DFT results

hybrid DFT (HSE06) gives Cu₂SiTe₃(010) in Cc (terminated by half a layer of Cu₂Te₂ over CuSiTe₂, from the bulk band edges) an ionization potential of 4.85 eV.